First-principles data

HfMoPt4Si6 (Pm), Ge substituting for Si (next to 2 Hf, 2 Mo and 2 Pt), 1 in 12
functional: r2SCAN
lattice parameter a: 5.541 angstrom
cell length b: 3.558 angstrom
unit-cell edge length c: 9.397 angstrom
mean dopant-site bond length (CN = 6): 2.567 angstrom
lattice volume change on a per-atom basis: 0.599 %

CuBaPS4 (I-4), (100) surface, film 13.5 angstroms in thickness
functional: HSE06
calculated lowest direct band-gap energy E_dir: 3.393 eV

AuAg4In (P3m1), (11-20) surface, 4.4 Å film
functional: HSE06
remark: doubtful
electronic DOS in a window of about ±0.2 eV centered on the Fermi energy: 0.294 states/eV per atom

CoVSrP2 (I-4m2)
functional: r2SCAN
net magnetization: 0.41 Bohr magnetons per atom

CoZrSi (Pnma), (010) surface, film 3.8 angstroms in thickness
functional: HSE06
calculated bandgap: 0.00 eV

Sc6CuSe2 (P-62m)
functional: PBEsol
mean atomic volume: 19.1 Å³ per atom

YGe (Pnma), (100) surface, 7.9 Å film
functional: HSE06
electronic DOS in a window of about ±0.2 eV centered on the Fermi energy: 0.573 states/eV per atom

Mg5Sb (Cmmm), (100) surface, film 6.6 angstroms in thickness
functional: LDA
workfunction: 3.49 eV

wurtzite-stannite CdCu2SiS4, selenium at the copper position, substituted fraction x = 1/8
functional: r2SCAN
net μ_spin per cell: 0.996 μB
maximum local spin moment: 0.210 μB

SnLa3Sb2 (Immm), neutral oxygen in an interstitial position, vs. pure elements, 30 atoms/cell
functional: HSE06
remark: doubtful: it includes the strain energy of another functional's geometry
defect formation enthalpy ΔH_f: -3.03 eV

Ni3PdCo2Fe6 (P2/m)
functional: PBEsol
lattice parameter a: 5.021 angstrom
cell length b: 3.557 angstrom
unit-cell edge length c: 7.896 angstrom

Sn6AuCo (R-3), silver at the gold position, substituted fraction x = 1/4
functional: SOGGA11
remark: doubtful: it includes the strain energy of another functional's geometry
ΔE_sub: 0.54 eV

AlNi4Hf2Mg (P-3m1), (10-10) surface, film 3.6 angstroms in thickness
functional: N12
workfunction: 3.47 eV

W5Nb2 (R-3m), (0001) surface, film 6.4 angstroms in thickness
functional: r2SCAN+SOC
calculated bandgap: 0.00 eV

Sn3AsTe2 (C2/m)
functional: HISS+SOC
calculated bandgap: 0.00 eV

germanous oxide (GeO) (Imm2), 2D sheet, 4L
functional: LDA
E_vac − E_CBM: 3.48 eV